Calculated properties

- amorphous oxide of In and Zn in the atomic ratio 1:2, O atom (bonded to 2 In and 2 Zn; 3.30 Å from the defect) at interstitial H (charge -1; as a hydroxyl; nearest metals In at 2.6 Å, Zn at 2.7 Å, In at 2.8 Å, Zn at 2.8 Å and Zn at 2.9 Å): HSE06 on r²SCAN geometries (remark: such values missed their lab check; a learned potential made the glass; metals trap two of the electrons, and in HSE06 such forms are almost never as stable as charge +1; includes a lasting rearrangement of the glass) quadrupole coupling C_Q of ¹⁷O 1.55 MHz
- ZrO₂ in the tetragonal P42/nmc structure with Be replacing 3.12% of the cations, charge-balanced by vacancies on 1.56% of the O sites, clamped to the polar phase's (001) plane at -2% biaxial strain, in its own lowest orientation, one quasi-random Zr31BeO63 cell: DFT (PBEsol) (remark: not checked against measurements) mean optical permittivity 5.50
- adsorbate-free Cu(111), surface Cu atom (bonded to 9 Cu, and to Cl of the adsorbate; 0.1 Å above the adsorbate-free surface's top heavy atom; one of 3 alike) beside the adsorbed product of the step MoO2Cl2 → MoO2Cl* + Cl*, coverage 1.14 per nm²: r²SCAN+rVV10 (remark: the product may have lower forms) shortest bond length Cu-Cu 2.47 Å, longest bond length Cu-Cu 2.61 Å, bond length Cu-Cl (to the adsorbate) 2.36 Å
- O₃ on Si₀.₅Ge₀.₅(100)-(2×1):H, one H on every dimer atom, coverage 0.82 per nm², intact: rev-vdW-DF2//r²SCAN+rVV10 (remark: not checked against measurements; one random arrangement of the alloy; at best metastable, as a reacted form is lower in r2SCAN+rVV10; a bond of the surface opens) adsorption energy (negative if bound) -2.77 eV